Calculated properties

GeSeS [C2/c] by r2SCAN+D4 → shear modulus G 10 GPa, elastic modulus 24 GPa
Na7O2(PO4) [Cc] by DFT (PBEsol) → shear modulus G 24 GPa, elastic modulus 60 GPa